crystal, symmetry, case, theory, remark, result
C2Cs2Pt, "P-3m1, no. 164", "biaxial ε∥ = -0.75%, (10-10) plane", r2SCAN meta-GGA, doubtful, mh* (harmonic average over directions) 0.351 m₀
NaLiNb2O6, R3, -, DFT (PBE), -, mh* (harmonic average over directions) 2.931 m₀
NaPPdSe4, "I4/mcm, no. 140", "(100)-plane biaxial strain: -1.5%, cell clamped out of plane", DFT (PBEsol), -, mh* (harmonic average over directions) 1.007 m₀; energy difference ΔE with respect to the unstrained lattice 3.179 meV per atom; half-trace of the in-plane stress tensor (compression negative) -1.186 GPa
Cd5Pb3Te8, "Cm, no. 8", -, DFT (PBE), -, mh* (harmonic average over directions) 0.793 m₀
Ge8SSe4Te3, "Pm, no. 6", -, rev-vdW-DF2, -, mh* (harmonic average over directions) 0.318 m₀
I2Se, "P4_2/mnm, no. 136", -, TASK, -, mh* (harmonic average over directions) 1.432 m₀
YGaAl2O6, R32, R3 order with 75% unlike pairs, DFT (PBE), doubtful, mh* (harmonic average over directions) 2.563 m₀
Al2O6SrZr, "I-42m, no. 121", at a pressure of 5 GPa, mBJ, -, mh* (harmonic average over directions) 1.143 m₀
Al2SSe, "P6_3mc, no. 186", -, PBE+D3(BJ), -, mh* (harmonic average over directions) 0.512 m₀; G_VRH 19.40 GPa; E_Hill 48.57 GPa; C11 101.2 GPa; C12 26.98 GPa
Ga8SSe7, "P3m1, no. 156", at a pressure of 1.5 GPa, PBE+D3(BJ), -, mh* (harmonic average over directions) 0.201 m₀
C2LiNa, "Imm2, no. 44", "(010)-plane biaxial strain: +3%, cell clamped out of plane", PBE+D4, -, mh* (harmonic average over directions) 1.748 m₀; energy difference ΔE with respect to the unstrained lattice 4.629 meV per atom; half-trace of the in-plane stress tensor (compression negative) 1.454 GPa
ScTaO4, I-4m2, -, DFT (PBEsol), -, mh* (harmonic average over directions) 1.754 m₀